{"formula": "BaCe2VN5", "sg": "Immm, No. 71", "xc": "r²SCAN", "theoretical VBM–CBM gap [eV]": 0.41}